Computed values

- Ta2W3Ru4 [P-3m1]: MACE-MPA-0 (machine-learned potential) shear modulus (Hill average) 33.79 GPa, Young's modulus (Hill average) 96.99 GPa, elastic constant C11 356.8 GPa, elastic constant C12 230.0 GPa, elastic constant C13 174.3 GPa, elastic constant C33 378.4 GPa
- CaLa2Au [R-3m]: HSE06 hybrid DFT (remark: without LO-TO splitting) top optical phonon 118 cm⁻¹
- NiPt3Al8 [Pm-3m]: PET-OMat-S (machine-learned potential) (remark: without LO-TO splitting) top optical phonon 323 cm⁻¹
- barium disilicide [P6/mmm], uniaxial strain ∥ [11-20]: +1%: revTPSS theoretical band gap 0.00 eV [lab value: unstrained BaSi2 (Pnma): band gap = 1.3 eV]
- 1T-HfS2 [P-3m1], +1.2% uniaxial strain along [1-100]: r2SCAN+D3(BJ) volume 22.4 Å³ per atom
- chalcopyrite BeSiAs2: GW (G₀W₀@r2SCAN) theoretical band gap 1.64 eV
- Sc4As3S [Cmmm], -1% biaxial strain parallel to (001): MS-PBEl density of states within about 0.2 eV of the Fermi level 0.221 states/eV per atom
- Ga4TeSeS2 [R3m]: PBEsol+D3(BJ) (remark: doubtful: it includes the strain energy of another functional's geometry) energy of formation -0.53 eV per atom
- W4C3 [R3m]: PET-OMat-S (machine-learned potential) lowest optical phonon at the zone centre (negative if imaginary) 58.60 cm⁻¹
- Ti2ZnN MAX phase, +2% biaxial strain parallel to (0001): DFT-LDA theoretical band gap 0.00 eV
- Ni2SnO4 [Fd-3m]: DFT (PBEsol) (remark: not the ground state) net moment 0.57 μB per atom
- Y2ScInN4 [Pmm2], -2.4% uniaxial strain along [001]: DFT (PBEsol) energy relative to the unstrained cell 7.672 meV/atom, uniaxial stress, positive in tension -7.782 GPa
- aluminum phosphate [P21], -2.4% biaxial strain parallel to (001): HSE06 hybrid DFT lattice constant a 4.960 Å, lattice constant b 8.247 Å, lattice constant c 5.129 Å, density 2.198 g/cm³, mean distance to the nearest neighbour 1.554 Å, shortest distance from Al to its first shell of neighbours 1.722 Å [lab value: unstrained AlPO4 (trigonal, P3121): density = 2.56 g/cm³ (single crystal, 298 K)]
- chalcopyrite silver gallium sulfide, uniaxial strain ∥ [001]: -0.75%: DFT (PBEsol) energy relative to the unstrained cell 0.132 meV/atom, uniaxial stress, positive in tension -0.268 GPa
- NiPtSb2 [P-3m1]: OFR2 volume 18.7 Å³ per atom
- Nb2WTiC4 [P3m1]: HSE06 hybrid DFT (remark: doubtful: it includes the strain energy of another functional's geometry) energy of formation -0.21 eV per atom
- Mg2CuSi2 [P4/mbm]: mBEEF density of states within about 0.2 eV of the Fermi level 0.365 states/eV per atom
- TaRh2 [Cmcm]: HISS volume 14.8 Å³ per atom
- TiRuCoP2 [I-4m2]: DFT (PBEsol) density of states within about 0.2 eV of the Fermi level 0.530 states/eV per atom, shear modulus (Hill average) 69.53 GPa, Young's modulus (Hill average) 188.9 GPa, elastic constant C11 341.6 GPa, elastic constant C12 146.6 GPa, elastic constant C13 159.0 GPa
- In2B3N5 [I-4m2]: HSE06 hybrid DFT volume 9.0 Å³ per atom
- TiZr3SSe7 [P3m1], +1% (0001) biaxial strain, out-of-plane dimension fixed: HISS+SOC theoretical band gap 0.98 eV
- CuAl [P4/mmm]: HSE06 hybrid DFT (remark: doubtful: this method may have relaxed the cell to another structure than the given one) lowest optical phonon at the zone centre (negative if imaginary) 224.6 cm⁻¹
- FeMn4 [I4/m]: r2SCAN meta-GGA net moment 0.00 μB per atom
- HfSn3SSe7 [P3m1], +2.4% biaxial strain parallel to (0001): HLE17 theoretical band gap 0.82 eV
- LiHfPdGa [F-43m]: DFT (PBEsol) hole mass (harmonic mean over directions) 0.560 m_e, shear modulus (Hill average) 66.14 GPa, Young's modulus (Hill average) 169.8 GPa, elastic constant C11 176.8 GPa, elastic constant C12 108.0 GPa
- TiIrGe [F-43m]: HSE06 hybrid DFT bulk modulus 182 GPa
- FeCo2Ga4 [I4/mmm]: r2SCAN meta-GGA (remark: doubtful) density 8.088 g/cm³, mean distance to the nearest neighbour 2.471 Å, lattice constant a 5.678 Å, lattice constant c 5.765 Å, mean distance from Ga to its 6 nearest neighbours 2.471 Å
- BaCaIn2N2 [Imma]: HSE06 hybrid DFT volume 21.3 Å³ per atom
- Zn2Cd2SSe2Te [Amm2]: DFT (PBEsol) bulk modulus 56 GPa
- Ba6Se3TeS2 [C2/m], -3% biaxial strain parallel to (001): r2SCAN+D4 (remark: without LO-TO splitting) top optical phonon 195 cm⁻¹
- VPd7 [Fm-3m]: HSE06 hybrid DFT volume 15.0 Å³ per atom
- Au3AgZn4 [R-3m]: HSE06 hybrid DFT energy of formation -0.22 eV per atom